Computed values

Q: What does PBEsol give for W3MnCo4P4 (Pm) (-1.6% biaxial strain in the (010) plane)?
A: The density of states within about 0.4 eV of the Fermi energy is 0.723 states/eV per atom, the spin polarization near EF is 4.42 %, the maximum site-projected spin moment is 1.968 μ_B and the strain energy per atom is 6.242 meV per atom.

Task: estimate the rev-vdW-DF2 result for Al2PSb (P-4m2) (+2.4% uniaxial strain along [100]).
Answer: softest optical mode frequency at q = 0 (negative if unstable) 98.38 cm⁻¹

When Rb2WCl6 (K2PtCl6 type, Fm-3m) at ambient pressure is measured, a = 10 Å (X-ray powder diffraction).
Q: What does PBE give for Rb2WCl6 (Fm-3m, no. 225) (at 2 gigapascals)?
A: The a is 9.794 Å, the calculated density is 4.012 g cm⁻³, the mean nearest-neighbour (NN) spacing is 2.617 Å, the smallest first-neighbour distance of chlorine is 2.375 Å, the maximum distance from Cl to its first-shell neighbors is 2.375 Å and the change in cell volume is -11.47 %.

Task: estimate the PBE result for ordered Pb3Hg0.5Zn0.5Se4 (P2/m, no. 10) ((001) biaxial strain, ε = +1.2%).
Answer: a 7.703 Å, lattice parameter b 4.482 Å, cell length c 14.31 Å, calculated density 7.411 g cm⁻³, mean nearest-neighbour (NN) spacing 2.769 Å and smallest first-neighbour distance of mercury 2.526 Å